Hg₂MgSeTe₂ (space group Cm) | HISS+SOC | conduction-band effective mass 0.08 m_0
InCrO3 (space group R-3) | r2SCAN+rVV10 | conduction-band effective mass 0.35 m_0
BrCuI₂ (space group P2₁/m) | TM | conduction-band effective mass 1.85 m_0
AgCa₄Cu₃F₄Te₄ (space group I4̄2m) | SOGGA | conduction-band effective mass 0.21 m_0
Ag₂GeMgSe₄ (space group I4̄) | r²SCAN | conduction-band effective mass 0.14 m_0
Cl₄Cs₂O₂Os (space group I4/mmm) | HSE | conduction-band effective mass 5.24 m_0
C₉Ca₉SeTe₂ (space group P6̄2m) | r²SCAN (remark: doubtful) | conduction-band effective mass 1.19 m_0
Al₂O₆PbZr (space group P3̄m1) | r²SCAN | conduction-band effective mass 1.55 m_0
FLaO₃Se (space group P2₁/m) | GGA-PBEsol | conduction-band effective mass 2.73 m_0
CoTeMoO6 (space group P21212) | r2SCAN+rVV10 (remark: not the ground state; doubtful) | conduction-band effective mass 1.86 m_0
Cl₆InLi₂Rb (space group R3̄) | r²SCAN | conduction-band effective mass 0.89 m_0
AlHf₂Ni₂Sb (space group I4̄2d) | GGA-PBEsol | conduction-band effective mass 0.51 m_0
B4P3N (space group Imm2) | GFN1-xTB (tight binding) | conduction-band effective mass 0.44 m_0
ClF₆K (space group R3̄) | TASK (remark: doubtful) | conduction-band effective mass 4.29 m_0
BaSbTl (space group P6₃mc) | PBEsol+D3 | conduction-band effective mass 0.23 m_0
Mg2Cd8S6TeSe3 (space group Pm) | r²SCAN | conduction-band effective mass 0.16 m_0